Crystal; Space group; Case; Functional; Remark; Result
orthorhombic In4LaNi; Cmcm, orthorhombic; structure optimized with r2SCAN, axes chosen so that b > c > a; r²SCAN + spin-orbit coupling + Boltzmann transport with a constant mean free path; not checked against measurements; "transverse orbital magnetoresistance Δρ/ρ (averaged over three axes, with field times mean free path at 100 T nm) 3.6 %; transverse orbital magnetoresistance Δρ/ρ (averaged over three axes, with field times mean free path at 1000 T nm) 70 %; longitudinal orbital magnetoresistance Δρ/ρ (averaged over three axes, with field times mean free path at 100 T nm) 1.4 %; longitudinal orbital magnetoresistance Δρ/ρ (averaged over three axes, with field times mean free path at 1000 T nm) 19 %"
1/2[1 -1 1](3 1 0) antiphase boundary in CsCl-type NiAl; -; -; r²SCAN + Landauer transport; this method missed its lab check on pure metals' clean boundaries; "specific resistance 0.305 fΩ m²; mean electron reflection probability 23.3 %; Landauer conductance per area 0.7664 ×10¹⁵ S/m²"
surface reaction (CH3)2NNH2_ads → CH3N(CH2)NH2_ads + H_ads on single-crystal Ru(0001); -; -; RPBE//rev-vdW-DF2; -; "activation barrier from the adsorbed reactant 0.70 eV; energy of the transition state relative to the gas-phase reactant 0.21 eV"
interfacial Mn in the Rh(111)/Ta-TaN(0001) coincidence interface (Ta-terminated TaN, WC structure type); -; preferred site, area per solute 1.00 nm², surface cell ratio 16:13, relative rotation 13.9°, residual TaN strain 1.5% / 1.5%; r²SCAN; an idealized interface, with no sites tried inside the TaN; "shortest Mn-Rh distance from the solute 2.63 Å; Bader charge of the Mn solute 0.89 e; Hirshfeld magnetic moment of the Mn solute 3.75 μB; Voronoi volume of the Mn solute 14.0 Å³"
the gas-phase dissociative ionization e⁻ + CH3CF2 → CF2 + CH3⁺ + 2 e⁻; -; parent molecule: 1,1-difluoroethyl radical; r²SCAN-D4//ωB97X-D3(BJ); not checked against measurements; thermochemical threshold energy at 0 K 12.86 eV
aqueous cleavage of the Zr-O bond of Zr(OH)3-OSi(OH)3 (a cluster model of a silicate of Zr) by water; -; hydrolyzed in pure water, 3 more waters included explicitly; ωB97M-V/C-PCM//B3LYP-D4; "this method missed its lab check; the change with temperature is unreliable; the metal has fewer neighbors than in many solids, so may react far more easily than its film; the metal may hold too few waters; ωB97M-V's barriers on metals are below measured ones; forms with a further bridge, which can be much lower, were left out"; "log10 of the Eyring rate per bond in s⁻¹ (80 °C, in pure water) 3.2; log10 of the Eyring rate per bond in s⁻¹ (160 °C, in pure water) 4.8"
180° domain wall on the (10-10) plane in wurtzite Al0.667Ga0.333N; -; zigzag inversion domain boundary (IDB*), single random configuration of 216 sites; r²SCAN+rVV10; not checked against measurements; "wall energy 292 mJ/m²; mean barrier for the wall to move one step, held flat 586 mJ/m²"
a-SiO2 slab with 4.1 surface OH per nm²; -; "reaction O-H* + TiCl4 → O-TiCl3* + HCl at a full inhibitor layer of bis(dimethylamino)dimethylsilane (bound by SiMe2(NMe2)2 + H* → SiC4H12N* + C2H7N; 2.1 per nm²), less one molecule per cell,, lateral cell area 1.45 nm², under 10 Pa of gas"; transition-state theory on HSE06-D3(BJ)//r²SCAN+rVV10; "not checked against measurements; a higher saddle may lie on the way; an unconfirmed saddle; one patch of a glass that a learned potential made; the reference layer relaxed to a lower form; the slab has a lower form; with estimated vibrations"; "log10 of the net rate per site in s⁻¹, ignoring competing reactions (150 °C) 0.8; log10 of the net rate per site in s⁻¹, ignoring competing reactions (250 °C) 0.6; log10 of the net rate per site in s⁻¹, ignoring competing reactions (350 °C) 0.6"
Cu(100), with half a layer of Cl in fourfold hollows (c(2×2)); -; "reaction SiMe3(NMe2) → C5H14NSi* + H* (by C-H scission, with the H going to the surface's Cl; SiMe3(NMe2) = (dimethylamino)trimethylsilane), 1.01 nm² cell"; r²SCAN+rVV10; not checked against measurements; reaction energy (from the separated reactants to the adsorbed products, with the surface annealed) 0.99 eV
Σ7 (321)[-111] symmetric tilt grain boundary in diamond-cubic C; -; -; HSE; not checked against measurements; grain boundary energy 4.235 J/m²
surface reaction CH2C(C)O_ads → CHC(C)O_ads + H_ads on single-crystal Mo(321); -; -; harmonic transition-state theory on rev-vdW-DF2; this method missed its lab check on barriers; "log10 of the forward rate constant in s⁻¹ (200 °C) 8.8; log10 of the forward rate constant in s⁻¹ (300 °C) 9.6; log10 of the forward rate constant in s⁻¹ (400 °C) 10.1; log10 of the backward rate constant in s⁻¹ (300 °C, per site at unit coverages) 4.5"
single Bi atom adsorbed on monolayer MoS2; -; -; transition-state theory on rev-vdW-DF2 with r²SCAN+rVV10's prefactor; "the same calculation in r2SCAN+rVV10 missed its lab check on barriers; only a scale, as the barrier is under 3 kT"; "rate per path of hopping in the easiest direction (25 °C) 1.1e+11 s⁻¹; rate per path of hopping in the easiest direction (100 °C) 1.5e+11 s⁻¹; rate per path of hopping in the easiest direction (250 °C) 2.1e+11 s⁻¹; rate per path of hopping in the easiest direction (400 °C) 2.6e+11 s⁻¹"
isolated neutral H–Ga diatomic system; -; lowest-lying state found, measured from the free-atom dissociation limit; scalar-relativistic MP2; not checked against measurements; "interaction energy (0.25 Å apart) 414.1 eV; interaction energy (0.3 Å apart) 267.1 eV; interaction energy (0.35 Å apart) 179.9 eV; interaction energy (0.4 Å apart) 126.1 eV; interaction energy (0.45 Å apart) 91.44 eV; interaction energy (0.5 Å apart) 68.18 eV"
CH3I on the (110) surface of tungsten; -; -; detailed balance with unit sticking on r²SCAN+rVV10//rev-vdW-DF2; the same calculation in rev-vdW-DF2 missed its lab check on binding energies; "log10 of the desorption rate constant in s⁻¹ (200 °C) 0.7; log10 of the desorption rate constant in s⁻¹ (300 °C) 3.1; log10 of the desorption rate constant in s⁻¹ (400 °C) 4.9"
t-phase ZrO2 (P42/nmc) with 6.25% Y (cation-site basis) and 1.56% compensating O vacancies (O-site basis); -; film constrained in plane to the (001) net of the polar phase, biaxially strained by +1%, own lowest-energy orientation, alloy modeled by one Zr30Y2O63 SQS; r²SCAN+rVV10; not checked against measurements; mean optical permittivity 4.97
Si0.5Ge0.5(100)-(2×1), with one H on each dimer atom, then modified (H replaced by Cl: 6.5 per nm²); -; recoil ejection of Cl from the surface, outermost Cl coordinated to 1 Ge of the surface, kicked straight out along the normal, lateral cell area 1.22 nm², 0 K; r²SCAN; -; "length of its Cl-Ge bond to the surface (before the kick) 2.17 Å; Bader charge of the kicked Cl (before the kick) -0.51 e"